DFT results

At the r²SCAN level, A15 Mo3Ir (remark: has imaginary modes; without LO-TO splitting) shows a highest phonon wavenumber at q = 0 (without LO–TO splitting) of 262 cm⁻¹.